HSE run on RbMgAgTe₂ (I4̄m2) finished: computed band gap = 2.30 eV